c-Na$_{3}$PSe$_{4}$, (111)-oriented surface by r²SCAN => surface formation energy 0.42 J/m2
Bi2Po2S (space group R-3m), (0001) surface by r²SCAN+D4 => surface formation energy 0.14 J/m2
Cu$_{2}$WS$_{7}$ (space group Cm, #8), (111)-oriented surface by r²SCAN+D4 (remark: may be polar) => surface formation energy 0.51 J/m2
Sc$_{2}$BiTe (space group P6$_{3}$/mmc, #194), (10$\bar{1}$1)-oriented surface by r²SCAN => surface formation energy 0.75 J/m2